Calculated properties

Task: estimate the r²SCAN result for a film, in (001) orientation, of AsRu6Ti5 (about 13 Å thick (on the ordered crystal's own axes), with Hf for the outermost Ti).
Answer: electronic density of states near the Fermi level (within about 0.2 eV) 0.525 states/eV per atom

Task: estimate the MACE-MPA-0 (machine-learned potential) result for CHfRu6Ti in F-43m.
Answer: volume 14.0 Å³/atom

Task: estimate the HSE result for fluorine replacing nitrogen in pyrite-type N2Pd (1 in 32).
Answer: calculated energy of the lowest unoccupied state relative to the highest occupied state 0.000 eV, total spin magnetic moment of the cell 2 μ_B and maximum local spin moment 0.748 μ_B

Task: estimate the r²SCAN result for the (10-10) Cd3Gd surface in P63/mmc (11.4 Å film).
Answer: surface energy γ 0.95 J/m^2

Task: estimate the SCAN+rVV10 result for a neutral Ru vacancy (next to 2 Ir and 10 Ru) in Ru5Ir in P-62m (36-atom cell, Ir-rich) (remark: doubtful: it includes the strain energy of another functional's geometry).
Answer: formation enthalpy 2.83 eV

Task: estimate the HSE result for copper replacing hafnium in AlB2-type B2Hf (1 in 8).
Answer: electronic density of states near the Fermi level (within about 0.4 eV) 0.113 states/eV per atom

Q: What does r²SCAN give for TiTa2Ge6 in C222?
A: The ΔEf is -0.28 eV atom⁻¹.

In the lab, undoped B (β, R-3m) shows a band gap of 1.5 eV (300 K).
Task: estimate the r²SCAN result for sulfur at a substitutional site (7-fold site) in alpha-B in R-3m (1 in 48).
Answer: calculated max. energy gap near EF 1.172 eV and calculated energy of the lowest unoccupied state relative to the highest occupied state 0.000 eV

Task: estimate the HSE12s result for IrRh2In3 in Cmmm.
Answer: calculated electronic band gap 0.00 eV

Task: estimate the HSE result for neutral antisite scandium on the yttrium sublattice in Al3O12Sc2Y3 in Ia-3d (80-atom cell).
Answer: mean outward NN displacement Δr around the defect -0.064 Å and maximum change in position of a host atom 0.105 Å

Task: estimate the rVV10 result for a 2D sheet of ordered W0.6Mo0.4S1.2Se0.8 in Cm (1 layer).
Answer: cleavage energy 0.46 J/m^2

Task: estimate the GGA-PBEsol result for platinum replacing ruthenium in BGa2Ru2Y in P4/mmm (1 in 8).
Answer: substitution energy E_sub -0.11 eV

Q: What does HSE12s give for CY3 in Immm?
A: The electronic density of states near the Fermi level (within about 0.2 eV) is 0.975 states/eV per atom and the average Fermi velocity is 2.155 10⁵ m/s.

Q: What does rev-vdW-DF2 give for AgLa2Rh4Sn3 in C222?
A: The electronic density of states near the Fermi level (within about 0.4 eV) is 0.593 states/eV per atom.

Task: estimate the r²SCAN result for sodium replacing calcium in CaGeSr in F-43m (1 in 8) (remark: doubtful).
Answer: total spin magnetic moment of the cell 1 μ_B

Q: What does DFT-LDA give for phosphorus replacing selenium in Al2MgSe4 in I-42m (1 in 20) (remark: doubtful: it includes the strain energy of another functional's geometry)?
A: The substitution energy E_sub is 2.06 eV.